| Compound | Symmetry | System | Functional | Remark | Electron affinity (EA) [eV] |
|---|---|---|---|---|---|
| AgZnInTe3 | Cm | (010) surface, 4.5 Å film | DFT-PBEsol | - | 3.71 |
| TeSe2 | C2 | sheet, 3 layers | HISS | - | 3.63 |
| Li2SeI6 | R-3, #148 | free-standing 2D crystal, 2-layer slab | r2SCAN+D4 | - | 4.58 |
| BaCa3Se4 | P4/mmm | (110) surface, 9.2 Å film | hybrid DFT (HSE06) | - | 1.92 |
| Ge2STe | P21/m | (010) surface, 4.0 Å film | DFT-PBEsol | - | 4.15 |
| germanium monophosphide (GeP) | R3m, #160 | free-standing 2D crystal, 3-layer slab | DFT-PBEsol | doubtful | 4.72 |
| Rb4KF5(100) slab | I4/mmm, #139 | 3.9 Å thick | HISS+SOC | - | 0.63 |
| Rb2CdZn2O4(110) slab | C2/m, #12 | 6.5 Å thick | r2SCAN+D4 | - | 2.10 |
| orthorhombic copper metagermanate | - | free-standing 2D crystal, 2-layer slab | rMS-RPBEl | not the ground state | 5.51 |
| Cu2TeSe3(010) slab | Cc, #9 | 11.4 Å thick | hybrid DFT (HSE06) | - | 3.99 |
| Hf2S3Se | - | Te-for-Se substitution in a sheet, sublattice concentration 1/6 | HSE03 | - | 5.09 |
| Zn5SSe2Te2(100) slab | I-4m2, #119 | 6.1 Å thick | DFT (r2SCAN) | - | 3.51 |
| W3Mo2S10 | Cm, #8 | free-standing 2D crystal, 2-layer slab | HSE06+D3(BJ) | doubtful | 4.01 |
| CaTlBr3 | P21/m | sheet, 2 layers | r2SCAN+rVV10 | - | 2.42 |
| CuBSSe(010) slab | Cc, #9 | 3.6 Å thick | r2SCAN+SOC | - | 3.78 |
| GaAlSSe2(010) slab | Cc, #9 | 23.0 Å thick | HSE12s+SOC | - | 3.60 |
| KAuCdS2(010) slab | P2/c, #13 | 10.7 Å thick | hybrid DFT (HSE06) | - | 2.42 |
| BeHg3Te4 | I-42m | (100) surface, 6.3 Å film | DFT-PBEsol | - | 4.30 |
| SnZrBr6 | C2/m | sheet, 2 layers | DFT (LDA) | - | 4.67 |
| CdZn4S2Te3(010) slab | Cm, #8 | 8.3 Å thick | DFT-PBEsol | - | 3.62 |
| Ca2Pd | P-62m | (10-10) surface, 6.8 Å film | DFT-PBEsol | - | 2.72 |
| K3NbSe2Te2(110) slab | Fmm2, #42 | 12.1 Å thick | HISS | - | 3.44 |
| Li4SeO5(001) slab | C2/c, #15 | 15.5 Å thick | HSE12s | - | 1.70 |
| K2TlCl3(001) slab | Immm, #71 | 6.7 Å thick | rVV10+SOC | - | 1.85 |